{"compound": "AsGe", "space_group": "P6₃/m", "observed": "AsGe (tetragonal high-pressure phase (distorted NaCl), quenched, I4mm): density 6.1 g/cm³ (X-ray density)", "method": "DFT-r2SCAN", "density [g/cm³]": 3.12, "energy above competing phases [meV/atom]": 18, "cohesive energy [eV/atom]": 3.42}
{"compound": "Hf₈O₁₃Se₃", "space_group": "P1", "method": "r2SCAN, for its lowest face", "surface energy [J/m²]": 0.26}
{"compound": "O₁₆Sn₇Ti", "space_group": "Fmmm", "method": "DFT-HSE06", "magnetic moment [μB per atom]": 0.00}
{"compound": "Ba₃Ir₄K₈O₁₆Pb", "space_group": "Fmm2", "method": "DFT-r2SCAN", "magnetic moment [μB per atom]": 0.00}